LaMgGa [P-62m], (11-21) surface plane | PET-MAD, on structures that it relaxed and DFT didn't (remark: on the LaGa side of (11−21), nearest to Ga and Mg) | machine-learned force field (MLFF) energy of side-by-side N2 dissociation products at MLFF-optimized geometries -3.09 eV
Y3PdAg2In3 [P-62m], (11-21) surface plane | PET-MAD, on structures that it relaxed and DFT didn't (remark: on the YAg side of (11−21), nearest to In and Y) | machine-learned force field (MLFF) energy of side-by-side N2 dissociation products at MLFF-optimized geometries -1.76 eV